Relaxed structures from a DFT study of interstitial O at the threading edge (a-type) dislocation in AlN (P63mc)

They can include metastable forms and reference structures, such as a clean host or a free molecule. Learned potentials proposed many of the starting structures, and made any amorphous part.

The defect in the perfect supercell (Al336N336O, charge +3, net moment 2.8 μB), relaxed in r2SCAN:
673
Lattice="17.088 -18.8346 0 20.1949 18.8346 0 0 0 9.9566" pbc="T T T"
Al 1.553 -1.191 0.011
Al 16.905 -16.855 0.119
Al 3.291 1.98 0.12
N 15.526 -14.328 1.895
N 18.642 -14.335 1.899
N 21.758 -14.327 1.897
N 10.873 -11.657 1.886
N 13.975 -11.646 1.89
N 17.085 -11.646 1.894
N 20.198 -11.646 1.894
N 23.309 -11.645 1.891
N 9.32 -8.968 1.884
N 12.424 -8.961 1.887
N 15.532 -8.959 1.889
N 18.642 -8.958 1.89
N 21.751 -8.959 1.889
N 24.86 -8.96 1.888
N 7.766 -6.279 1.881
N 10.871 -6.274 1.885
N 13.979 -6.272 1.887
N 17.087 -6.271 1.888
N 20.196 -6.271 1.888
N 23.304 -6.272 1.887
N 26.412 -6.273 1.885
N 29.518 -6.277 1.883
N 6.211 -3.589 1.878
N 9.318 -3.585 1.883
N 12.425 -3.583 1.885
N 15.533 -3.583 1.887
N 18.641 -3.583 1.887
N 21.75 -3.583 1.886
N 24.858 -3.584 1.885
N 27.965 -3.585 1.883
N 31.071 -3.587 1.881
N 1.553 -0.893 1.859
N 4.661 -0.891 1.878
N 7.765 -0.894 1.886
N 10.871 -0.894 1.885
N 13.979 -0.895 1.886
N 17.087 -0.895 1.886
N 20.195 -0.895 1.885
N 23.304 -0.896 1.885
N 26.412 -0.896 1.884
N 29.519 -0.896 1.883
N 32.625 -0.896 1.884
N 35.728 -0.892 1.877
N 6.218 1.8 1.887
N 9.32 1.797 1.887
N 12.426 1.795 1.886
N 15.533 1.794 1.885
N 18.641 1.793 1.885
N 21.749 1.792 1.884
N 24.857 1.792 1.884
N 27.965 1.793 1.884
N 31.07 1.795 1.885
N 34.172 1.799 1.885
N 7.769 4.491 1.891
N 10.874 4.487 1.887
N 13.98 4.483 1.885
N 17.087 4.481 1.884
N 20.195 4.48 1.883
N 23.303 4.48 1.883
N 26.411 4.481 1.883
N 29.517 4.484 1.885
N 32.621 4.489 1.889
N 9.323 7.18 1.888
N 12.428 7.175 1.885
N 15.533 7.171 1.883
N 18.641 7.168 1.881
N 21.749 7.168 1.881
N 24.856 7.169 1.882
N 27.963 7.172 1.883
N 10.876 9.869 1.885
N 13.981 9.864 1.883
N 17.087 9.858 1.88
N 20.194 9.855 1.878
N 23.302 9.855 1.878
N 26.41 9.859 1.881
N 18.64 12.544 1.876
N 21.748 12.542 1.874
N 24.857 12.545 1.877
N 15.535 12.553 1.879
N 17.09 15.244 1.877
N 20.194 15.231 1.868
N 23.302 15.232 1.868
N 17.05 -17.002 1.966
N 3.145 1.833 1.967
Al 13.976 -15.238 2.483
Al 17.079 -15.192 2.519
Al 20.205 -15.192 2.52
Al 12.425 -12.55 2.478
Al 15.527 -12.532 2.486
Al 18.642 -12.531 2.486
Al 21.756 -12.531 2.487
Al 10.873 -9.862 2.474
Al 13.978 -9.853 2.478
Al 17.087 -9.85 2.48
Al 20.197 -9.85 2.481
Al 23.306 -9.852 2.479
Al 26.411 -9.861 2.475
Al 9.32 -7.174 2.471
Al 12.425 -7.168 2.474
Al 15.533 -7.166 2.476
Al 18.642 -7.165 2.477
Al 21.751 -7.166 2.477
Al 24.859 -7.168 2.475
Al 27.965 -7.173 2.473
Al 4.667 -4.499 2.467
Al 7.768 -4.487 2.47
Al 10.872 -4.481 2.473
Al 13.979 -4.478 2.474
Al 17.087 -4.478 2.475
Al 20.196 -4.478 2.475
Al 23.304 -4.479 2.474
Al 26.412 -4.48 2.473
Al 29.518 -4.484 2.471
Al 3.129 -1.812 2.459
Al 6.218 -1.799 2.472
Al 9.32 -1.793 2.474
Al 12.425 -1.79 2.474
Al 15.533 -1.79 2.474
Al 18.641 -1.79 2.474
Al 21.75 -1.79 2.474
Al 24.858 -1.791 2.473
Al 27.966 -1.792 2.472
Al 31.07 -1.795 2.472
Al 34.171 -1.8 2.47
Al 1.554 0.917 2.464
Al 4.692 0.891 2.505
Al 7.774 0.899 2.479
Al 10.874 0.899 2.475
Al 13.979 0.899 2.474
Al 17.087 0.898 2.473
Al 20.195 0.898 2.473
Al 23.304 0.897 2.472
Al 26.412 0.897 2.472
Al 29.517 0.897 2.473
Al 32.617 0.897 2.477
Al 35.699 0.89 2.503
Al 6.22 3.597 2.485
Al 9.322 3.591 2.478
Al 12.426 3.588 2.475
Al 15.533 3.587 2.473
Al 18.641 3.586 2.472
Al 21.749 3.585 2.471
Al 24.858 3.586 2.471
Al 27.965 3.586 2.472
Al 31.069 3.589 2.476
Al 7.771 6.286 2.48
Al 10.875 6.28 2.475
Al 13.98 6.277 2.473
Al 17.087 6.274 2.471
Al 20.195 6.273 2.47
Al 23.303 6.274 2.47
Al 26.411 6.275 2.471
Al 29.517 6.278 2.473
Al 12.428 8.969 2.473
Al 15.533 8.964 2.47
Al 18.64 8.961 2.468
Al 21.749 8.961 2.468
Al 24.857 8.962 2.469
Al 27.964 8.966 2.471
Al 20.193 11.647 2.466
Al 23.304 11.647 2.466
Al 13.982 11.658 2.47
Al 17.085 11.65 2.468
Al 26.412 11.652 2.469
Al 15.534 14.346 2.468
Al 18.634 14.334 2.466
Al 21.748 14.331 2.462
Al 20.173 17.022 2.458
N 3.125 -1.816 4.341
N 20.177 17.018 4.341
N 13.984 -15.246 4.383
N 17.088 -15.219 4.401
N 20.196 -15.219 4.401
N 12.429 -12.553 4.377
N 15.532 -12.543 4.384
N 18.642 -12.542 4.386
N 21.751 -12.542 4.385
N 10.875 -9.864 4.375
N 13.98 -9.856 4.378
N 17.088 -9.854 4.38
N 20.196 -9.854 4.38
N 23.304 -9.855 4.378
N 26.409 -9.862 4.376
N 9.322 -7.175 4.372
N 12.426 -7.169 4.375
N 15.534 -7.167 4.377
N 18.642 -7.166 4.378
N 21.75 -7.166 4.377
N 24.857 -7.169 4.376
N 27.963 -7.173 4.374
N 4.667 -4.498 4.364
N 7.768 -4.487 4.37
N 10.873 -4.481 4.373
N 13.979 -4.479 4.375
N 17.087 -4.478 4.376
N 20.195 -4.478 4.376
N 23.303 -4.479 4.375
N 26.411 -4.481 4.374
N 29.517 -4.484 4.372
N 6.213 -1.797 4.372
N 9.318 -1.792 4.374
N 12.425 -1.791 4.375
N 15.533 -1.79 4.375
N 18.641 -1.79 4.375
N 21.749 -1.79 4.375
N 24.858 -1.791 4.374
N 27.965 -1.792 4.373
N 31.072 -1.794 4.372
N 34.177 -1.798 4.37
N 1.554 0.888 4.392
N 4.674 0.891 4.39
N 7.766 0.899 4.379
N 10.872 0.898 4.375
N 13.979 0.898 4.375
N 17.087 0.898 4.374
N 20.195 0.898 4.374
N 23.303 0.898 4.373
N 26.411 0.897 4.373
N 29.518 0.897 4.373
N 32.624 0.897 4.377
N 35.716 0.89 4.389
N 6.212 3.59 4.384
N 9.319 3.589 4.378
N 12.425 3.588 4.375
N 15.532 3.587 4.374
N 18.64 3.586 4.373
N 21.749 3.586 4.372
N 24.857 3.586 4.372
N 27.965 3.586 4.373
N 31.072 3.588 4.376
N 7.767 6.283 4.379
N 10.873 6.279 4.376
N 13.979 6.276 4.374
N 17.086 6.274 4.372
N 20.194 6.274 4.371
N 23.303 6.274 4.371
N 26.411 6.275 4.372
N 29.518 6.277 4.374
N 12.427 8.968 4.374
N 15.532 8.964 4.371
N 18.64 8.962 4.369
N 21.749 8.961 4.368
N 24.858 8.962 4.369
N 27.965 8.965 4.372
N 20.194 11.649 4.365
N 23.303 11.649 4.365
N 13.98 11.658 4.371
N 17.084 11.651 4.367
N 26.413 11.652 4.368
N 15.534 14.347 4.368
N 18.635 14.336 4.363
N 21.748 14.337 4.359
Al 17.063 -17.02 4.931
Al 1.553 -0.958 4.886
Al 3.132 1.815 4.931
Al 20.19 15.221 4.946
Al 23.307 15.222 4.947
Al 15.523 -14.33 4.98
Al 18.642 -14.325 4.992
Al 21.76 -14.33 4.981
Al 10.874 -11.657 4.964
Al 13.976 -11.648 4.968
Al 17.086 -11.644 4.972
Al 20.197 -11.643 4.973
Al 23.308 -11.647 4.969
Al 9.321 -8.969 4.961
Al 12.426 -8.962 4.964
Al 15.533 -8.959 4.967
Al 18.642 -8.958 4.968
Al 21.751 -8.959 4.967
Al 24.859 -8.962 4.965
Al 7.768 -6.281 4.959
Al 10.873 -6.275 4.962
Al 13.98 -6.272 4.964
Al 17.088 -6.271 4.965
Al 20.196 -6.271 4.965
Al 23.304 -6.272 4.964
Al 26.412 -6.274 4.962
Al 29.517 -6.278 4.96
Al 6.216 -3.594 4.958
Al 9.319 -3.587 4.961
Al 12.425 -3.584 4.963
Al 15.533 -3.583 4.963
Al 18.642 -3.583 4.964
Al 21.75 -3.583 4.963
Al 24.858 -3.584 4.962
Al 27.965 -3.586 4.961
Al 31.071 -3.589 4.959
Al 4.664 -0.907 4.964
Al 7.767 -0.897 4.963
Al 10.872 -0.895 4.963
Al 13.979 -0.895 4.963
Al 17.087 -0.895 4.963
Al 20.196 -0.895 4.963
Al 23.304 -0.895 4.962
Al 26.412 -0.896 4.961
Al 29.519 -0.897 4.961
Al 32.623 -0.899 4.961
Al 35.725 -0.907 4.963
Al 6.223 1.799 4.979
Al 9.322 1.796 4.966
Al 12.426 1.794 4.964
Al 15.533 1.793 4.963
Al 18.641 1.793 4.962
Al 21.75 1.793 4.961
Al 24.858 1.793 4.961
Al 27.965 1.793 4.962
Al 31.069 1.795 4.964
Al 34.167 1.798 4.978
Al 7.77 4.49 4.969
Al 10.873 4.486 4.965
Al 13.979 4.483 4.963
Al 17.087 4.481 4.961
Al 20.195 4.481 4.96
Al 23.304 4.481 4.96
Al 26.412 4.482 4.961
Al 29.518 4.484 4.963
Al 32.621 4.489 4.967
Al 9.322 7.179 4.966
Al 12.427 7.175 4.963
Al 15.533 7.171 4.96
Al 18.641 7.17 4.959
Al 21.749 7.169 4.958
Al 24.857 7.17 4.959
Al 27.965 7.172 4.961
Al 10.875 9.868 4.962
Al 13.981 9.864 4.96
Al 17.086 9.858 4.957
Al 20.195 9.856 4.956
Al 23.303 9.856 4.956
Al 26.411 9.859 4.958
Al 18.639 12.541 4.954
Al 21.749 12.54 4.952
Al 24.859 12.542 4.955
Al 15.534 12.552 4.957
Al 17.086 15.239 4.956
N 17.086 -17.028 6.842
N 1.553 -0.997 6.755
N 3.109 1.807 6.843
N 20.189 15.212 6.844
N 23.308 15.213 6.845
N 15.531 -14.338 6.876
N 18.642 -14.337 6.89
N 21.753 -14.338 6.877
N 10.874 -11.657 6.864
N 13.977 -11.649 6.867
N 17.087 -11.648 6.871
N 20.196 -11.647 6.872
N 23.307 -11.648 6.868
N 9.32 -8.969 6.862
N 12.424 -8.962 6.864
N 15.533 -8.96 6.867
N 18.642 -8.959 6.868
N 21.751 -8.96 6.867
N 24.859 -8.961 6.865
N 7.767 -6.28 6.86
N 10.872 -6.274 6.863
N 13.979 -6.272 6.865
N 17.087 -6.271 6.866
N 20.196 -6.271 6.866
N 23.304 -6.272 6.865
N 26.412 -6.274 6.863
N 29.517 -6.277 6.861
N 6.212 -3.59 6.858
N 9.318 -3.586 6.861
N 12.425 -3.584 6.864
N 15.533 -3.583 6.865
N 18.641 -3.583 6.865
N 21.75 -3.583 6.864
N 24.858 -3.584 6.863
N 27.965 -3.585 6.862
N 31.071 -3.588 6.859
N 4.65 -0.899 6.868
N 7.762 -0.896 6.863
N 10.87 -0.895 6.864
N 13.978 -0.895 6.864
N 17.087 -0.895 6.864
N 20.195 -0.895 6.864
N 23.304 -0.896 6.863
N 26.412 -0.896 6.862
N 29.52 -0.896 6.861
N 32.628 -0.898 6.861
N 35.74 -0.899 6.867
N 6.206 1.796 6.88
N 9.317 1.796 6.866
N 12.424 1.795 6.864
N 15.532 1.793 6.863
N 18.641 1.792 6.863
N 21.749 1.792 6.862
N 24.858 1.792 6.862
N 27.966 1.793 6.862
N 31.074 1.794 6.864
N 34.184 1.795 6.879
N 7.767 4.489 6.87
N 10.873 4.486 6.865
N 13.979 4.483 6.863
N 17.087 4.481 6.862
N 20.195 4.48 6.861
N 23.303 4.48 6.861
N 26.411 4.481 6.862
N 29.518 4.483 6.863
N 32.624 4.488 6.867
N 9.322 7.179 6.866
N 12.427 7.175 6.864
N 15.533 7.17 6.861
N 18.64 7.167 6.86
N 21.749 7.167 6.859
N 24.857 7.168 6.86
N 27.964 7.171 6.862
N 10.876 9.868 6.864
N 13.981 9.864 6.861
N 17.086 9.856 6.857
N 20.194 9.853 6.856
N 23.303 9.853 6.856
N 26.411 9.857 6.858
N 18.637 12.538 6.852
N 21.748 12.535 6.851
N 24.859 12.539 6.853
N 15.534 12.553 6.858
N 17.089 15.243 6.857
Al 1.554 0.828 7.116
Al 9.321 -7.175 7.449
Al 4.67 -4.508 7.439
Al 7.769 -4.487 7.448
Al 29.518 -4.484 7.449
Al 3.113 -1.837 7.419
Al 27.966 -1.792 7.45
Al 31.072 -1.795 7.449
Al 34.176 -1.8 7.449
Al 18.641 3.586 7.45
Al 21.749 3.585 7.449
Al 24.858 3.585 7.449
Al 17.087 6.274 7.449
Al 20.195 6.273 7.448
Al 23.303 6.273 7.448
Al 26.411 6.274 7.449
Al 15.533 8.963 7.448
Al 18.64 8.96 7.446
Al 21.749 8.96 7.445
Al 24.858 8.961 7.447
Al 27.965 8.964 7.449
Al 17.083 11.648 7.445
Al 20.192 11.644 7.442
Al 23.305 11.644 7.442
Al 26.414 11.649 7.446
Al 13.981 11.658 7.448
Al 15.533 14.346 7.446
Al 18.631 14.326 7.438
Al 21.748 14.323 7.434
Al 20.189 16.997 7.419
Al 13.979 -15.239 7.46
Al 17.084 -15.229 7.458
Al 20.199 -15.229 7.459
Al 12.427 -12.551 7.455
Al 15.531 -12.537 7.457
Al 18.642 -12.534 7.465
Al 21.753 -12.536 7.458
Al 10.874 -9.863 7.452
Al 13.978 -9.855 7.454
Al 17.087 -9.851 7.457
Al 20.197 -9.851 7.458
Al 23.306 -9.854 7.455
Al 26.411 -9.862 7.453
Al 12.425 -7.169 7.452
Al 15.533 -7.166 7.454
Al 18.642 -7.165 7.455
Al 21.75 -7.166 7.455
Al 24.859 -7.168 7.453
Al 27.964 -7.173 7.451
Al 10.872 -4.481 7.451
Al 13.979 -4.479 7.452
Al 17.087 -4.478 7.453
Al 20.196 -4.478 7.453
Al 23.304 -4.479 7.452
Al 26.412 -4.481 7.451
Al 6.214 -1.798 7.45
Al 9.318 -1.793 7.451
Al 12.424 -1.79 7.452
Al 15.532 -1.79 7.452
Al 18.641 -1.79 7.452
Al 21.75 -1.791 7.452
Al 24.858 -1.791 7.451
Al 4.65 0.898 7.452
Al 7.767 0.896 7.454
Al 10.872 0.899 7.453
Al 13.978 0.899 7.452
Al 17.087 0.898 7.452
Al 20.195 0.898 7.451
Al 23.304 0.897 7.45
Al 26.412 0.897 7.45
Al 29.519 0.896 7.451
Al 32.623 0.894 7.452
Al 35.741 0.897 7.45
Al 6.217 3.596 7.462
Al 9.321 3.59 7.455
Al 12.426 3.588 7.453
Al 15.533 3.587 7.451
Al 27.965 3.586 7.451
Al 31.07 3.588 7.453
Al 7.769 6.285 7.457
Al 10.874 6.28 7.453
Al 13.98 6.276 7.451
Al 29.518 6.277 7.451
Al 12.428 8.969 7.451
N 1.553 0.374 8.942
N 4.682 -4.519 9.339
N 7.77 -4.486 9.348
N 29.516 -4.484 9.35
N 3.145 -1.878 9.332
N 31.072 -1.794 9.35
N 34.179 -1.793 9.348
N 20.194 6.273 9.349
N 23.303 6.273 9.349
N 15.53 8.962 9.349
N 18.638 8.96 9.347
N 21.748 8.959 9.346
N 24.859 8.96 9.348
N 27.966 8.963 9.35
N 17.079 11.644 9.345
N 20.191 11.644 9.343
N 23.306 11.644 9.344
N 26.418 11.645 9.346
N 13.979 11.657 9.349
N 15.532 14.347 9.347
N 18.62 14.315 9.338
N 21.748 14.322 9.338
N 20.157 16.956 9.331
N 13.981 -15.239 9.363
N 17.055 -15.166 9.364
N 20.229 -15.165 9.365
N 12.427 -12.551 9.356
N 15.524 -12.515 9.356
N 18.642 -12.524 9.364
N 21.76 -12.514 9.357
N 10.875 -9.863 9.353
N 26.41 -9.861 9.354
N 13.976 -9.848 9.354
N 17.087 -9.846 9.357
N 20.196 -9.846 9.358
N 23.307 -9.847 9.356
N 9.322 -7.175 9.35
N 12.426 -7.167 9.353
N 15.533 -7.164 9.355
N 18.642 -7.162 9.356
N 21.75 -7.163 9.355
N 24.858 -7.166 9.354
N 27.963 -7.173 9.352
N 10.873 -4.481 9.352
N 13.979 -4.478 9.354
N 17.087 -4.477 9.354
N 20.195 -4.477 9.354
N 23.304 -4.478 9.354
N 26.411 -4.48 9.352
N 6.211 -1.792 9.35
N 9.318 -1.792 9.352
N 12.425 -1.791 9.353
N 15.533 -1.789 9.353
N 18.641 -1.789 9.353
N 21.749 -1.79 9.353
N 24.858 -1.791 9.352
N 27.965 -1.792 9.351
N 4.63 0.912 9.367
N 7.766 0.895 9.354
N 10.871 0.898 9.353
N 13.978 0.898 9.353
N 17.086 0.898 9.352
N 20.195 0.898 9.352
N 23.303 0.898 9.351
N 26.411 0.897 9.351
N 29.519 0.896 9.351
N 32.625 0.894 9.351
N 35.761 0.911 9.366
N 6.215 3.596 9.364
N 9.32 3.589 9.356
N 12.425 3.587 9.353
N 15.532 3.586 9.352
N 18.64 3.586 9.351
N 21.749 3.585 9.351
N 24.857 3.585 9.351
N 27.965 3.586 9.351
N 31.071 3.587 9.354
N 7.769 6.285 9.358
N 10.873 6.279 9.354
N 13.978 6.275 9.352
N 17.086 6.274 9.35
N 26.411 6.274 9.35
N 29.518 6.276 9.352
N 12.426 8.968 9.352
O 18.642 -17.368 9.782
Al 10.872 -11.656 9.942
Al 13.969 -11.634 9.947
Al 17.084 -11.632 9.95
Al 23.315 -11.634 9.948
Al 9.321 -8.968 9.939
Al 12.423 -8.958 9.942
Al 15.532 -8.955 9.944
Al 18.642 -8.953 9.946
Al 21.752 -8.955 9.945
Al 24.861 -8.958 9.944
Al 7.769 -6.281 9.937
Al 10.872 -6.274 9.94
Al 13.979 -6.27 9.942
Al 17.087 -6.269 9.943
Al 20.196 -6.269 9.943
Al 23.305 -6.27 9.942
Al 26.412 -6.273 9.941
Al 29.517 -6.277 9.938
Al 6.218 -3.594 9.935
Al 9.32 -3.587 9.94
Al 12.426 -3.583 9.941
Al 15.533 -3.582 9.942
Al 18.642 -3.582 9.942
Al 21.75 -3.583 9.941
Al 24.858 -3.584 9.94
Al 27.965 -3.585 9.939
Al 31.069 -3.589 9.938
Al 4.658 -0.907 9.939
Al 7.768 -0.899 9.943
Al 10.872 -0.896 9.942
Al 13.979 -0.895 9.941
Al 17.087 -0.895 9.941
Al 20.196 -0.895 9.941
Al 23.304 -0.895 9.94
Al 26.412 -0.896 9.939
Al 29.519 -0.897 9.939
Al 32.622 -0.901 9.941
Al 35.732 -0.908 9.938
Al 6.236 1.801 9.946
Al 9.323 1.796 9.944
Al 12.426 1.794 9.942
Al 15.533 1.793 9.941
Al 18.641 1.793 9.94
Al 21.75 1.793 9.94
Al 24.858 1.793 9.939
Al 27.965 1.793 9.94
Al 31.068 1.794 9.942
Al 34.154 1.8 9.944
Al 7.776 4.493 9.949
Al 10.875 4.486 9.943
Al 13.979 4.482 9.941
Al 17.087 4.481 9.939
Al 20.195 4.48 9.938
Al 23.304 4.48 9.938
Al 26.412 4.481 9.939
Al 29.517 4.484 9.941
Al 32.615 4.492 9.947
Al 9.324 7.18 9.944
Al 12.427 7.175 9.941
Al 15.532 7.17 9.939
Al 18.64 7.168 9.937
Al 21.749 7.168 9.937
Al 24.858 7.168 9.937
Al 27.965 7.171 9.939
Al 10.876 9.868 9.941
Al 13.981 9.864 9.938
Al 17.084 9.854 9.936
Al 20.194 9.851 9.934
Al 23.304 9.852 9.935
Al 26.413 9.855 9.937
Al 18.631 12.528 9.934
Al 21.749 12.526 9.931
Al 24.866 12.529 9.935
Al 15.533 12.552 9.935
Al 17.084 15.239 9.933
Al 20.169 15.169 9.929
Al 23.327 15.17 9.929
Al 15.499 -14.284 9.952
Al 18.642 -14.302 9.955
Al 21.784 -14.283 9.953
Al 20.2 -11.632 9.95
